Simulation summary

tetragonal Ga₁₀MnLa₂ (I4/mmm) was studied in DFT (r2SCAN), where its net spin moment equals 0.2 μB per atom.
hexagonal CuBaSb (P-6m2) was studied in r2SCAN+rVV10, where its Re εr at 633 nm wavelength equals 3.7 and its absorptive part ε2 of the complex permittivity for 633 nm light equals 29.
Within r2SCAN+U, tavorite Li₂FeVP₂O₈F₂ is found to have an electron effective mass in a direction tilted 7 degrees from the c axis of 21 mₑ.
trigonal PtCuBa₂O₆ (P-3m1) was studied in DFT (r2SCAN), where its average volume per atom equals 14 A^3/atom.
Hg4Te3Se (Pmn21) was studied in hybrid DFT (HSE06), where its theoretical energy gap equals 0.0 eV.
Within DFT (r2SCAN), orthorhombic Pt₂Ni (Pnma) is found to have a net spin moment of 0.5 μB per atom.
Within r2SCAN+U+rVV10, Ga2VI8 (C2/m) is found to have an absolute value of the nuclear quadrupole coupling constant of vanadium of 1.03 MHz and a highest nuclear quadrupole resonance frequency of vanadium of 0.220 MHz.
Sr2CaSn9 (P4/mmm) was studied in DFT (r2SCAN), where its spectral reflectance R(λ) at 450 nm equals 80 %, its spectral reflectance R(λ) at 550 nm equals 84 %, its spectral reflectance R(λ) at 633 nm equals 84 % and its spectral reflectance R(λ) at 650 nm equals 83 %.
Within DFT (r2SCAN), tetragonal Zn₆AgNi (P4/mmm) is found to have a Re εr at 633 nm wavelength of -12 and an absorptive part ε2 of the complex permittivity for 633 nm light of 21.
Within r2SCAN shifted to the HSE06 gap, monoclinic GdKP₄O₁₂ (C2/c) is found to have a refractive index along the b axis at 589 nm of 1.58, a refractive index at 589 nm in a direction 8° from the a axis of 1.58 and a refractive index n for 589 nm light polarised almost normal to the a–b plane of 1.60.
Within DFT (r2SCAN), orthorhombic yttrium orthoaluminate (YAlO₃) (Imma) is found to have an electron effective mass m* of 0.80 mₑ.
orthorhombic Cu₅Pd₆Hf (Cmmm) was studied in DFT (r2SCAN), where its average atomic basin volume of hafnium from Bader analysis equals 12.0 Å3, its average atomic basin volume of palladium from Bader analysis equals 16.3 Å3 and its average atomic basin volume of copper from Bader analysis equals 11.5 Å3.